Computed values

Sr2Mn3As2O2 (I-4m2) by r2SCAN meta-GGA -> mass per unit volume 5.442 g/cm³, average distance from each atom to its closest neighbor 2.403 angstrom, a-axis lattice constant 4.116 angstrom, c-axis length 18.80 angstrom, avg. NN distance at the Sr site (4 neighbors) 2.628 angstrom
Cd$_{4}$Hg$_{2}$S$_{3}$TeSe$_{2}$ (Cm) by r2SCAN meta-GGA -> mass per unit volume 6.038 g/cm³, average distance from each atom to its closest neighbor 2.588 angstrom, a-axis lattice constant 22.34 angstrom, cell parameter along the b axis 4.314 angstrom, c-axis length 7.036 angstrom, conventional unit-cell parameter β 90.09 °
WVSiGe (Pmm2) by r2SCAN meta-GGA -> mass per unit volume 9.569 g/cm³, average distance from each atom to its closest neighbor 2.534 angstrom, a-axis lattice constant 3.097 angstrom, cell parameter along the b axis 7.458 angstrom, c-axis length 5.040 angstrom, avg. NN distance at the V site (12 neighbors) 2.775 angstrom
SnSi5 (P2/m) by r2SCAN meta-GGA -> mass per unit volume 3.233 g/cm³, average distance from each atom to its closest neighbor 2.393 angstrom, a-axis lattice constant 5.612 angstrom, cell parameter along the b axis 3.973 angstrom, c-axis length 11.94 angstrom, conventional unit-cell parameter β 90.19 °
Ti5AlMo3Ni3 (Cmm2) by r2SCAN meta-GGA -> mass per unit volume 7.015 g/cm³, average distance from each atom to its closest neighbor 2.619 angstrom, a-axis lattice constant 4.356 angstrom, cell parameter along the b axis 13.09 angstrom, c-axis length 6.063 angstrom, average nearest-neighbor distance around Ti (CN = 14) 2.833 angstrom
V$_{2}$Zn$_{2}$C (R$\bar{3}$m) by r2SCAN meta-GGA -> mass per unit volume 6.564 g/cm³, average distance from each atom to its closest neighbor 2.285 angstrom, a-axis lattice constant 2.844 angstrom, avg. NN distance at the Zn site (12 neighbors) 2.795 angstrom
Zr$_{2}$TiPd$_{3}$Zn$_{6}$ (Imm2) by r2SCAN meta-GGA -> mass per unit volume 8.386 g/cm³, average distance from each atom to its closest neighbor 2.656 angstrom, a-axis lattice constant 4.433 angstrom, cell parameter along the b axis 13.32 angstrom, c-axis length 6.319 angstrom, average nearest-neighbor distance around Ti (CN = 8) 2.622 angstrom
Al$_{7}$PAs$_{6}$ (R3m) by r2SCAN meta-GGA -> mass per unit volume 3.523 g/cm³, average distance from each atom to its closest neighbor 2.438 angstrom, a-axis lattice constant 3.995 angstrom, c-axis length 68.49 angstrom, avg. NN distance at the Al site (4 neighbors) 2.446 angstrom
La$_{2}$BiAs (R$\bar{3}$m) by GGA-PBEsol -> mass per unit volume 7.366 g/cm³, average distance from each atom to its closest neighbor 3.123 angstrom, a-axis lattice constant 4.452 angstrom, c-axis length 22.13 angstrom, avg. NN distance at the Bi site (6 neighbors) 3.252 angstrom
LuSi$_{2}$NbO$_{8}$ (I$\bar{4}$m2) by r2SCAN meta-GGA -> mass per unit volume 5.752 g/cm³, average distance from each atom to its closest neighbor 1.712 angstrom, a-axis lattice constant 6.630 angstrom, c-axis length 5.938 angstrom, avg. NN distance at the Lu site (8 neighbors) 2.260 angstrom
SrAuZn (Imma) by r2SCAN meta-GGA -> mass per unit volume 8.678 g/cm³, average distance from each atom to its closest neighbor 2.970 angstrom, a-axis lattice constant 5.499 angstrom, cell parameter along the b axis 6.042 angstrom, c-axis length 8.063 angstrom, avg. NN distance at the Au site (12 neighbors) 3.122 angstrom
SnCdTe$_{2}$ (P3m1) by rVV10 -> mass per unit volume 5.798 g/cm³, average distance from each atom to its closest neighbor 2.962 angstrom, a-axis lattice constant 4.460 angstrom, c-axis length 16.17 angstrom, avg. NN distance at the Sn site (3 neighbors) 3.087 angstrom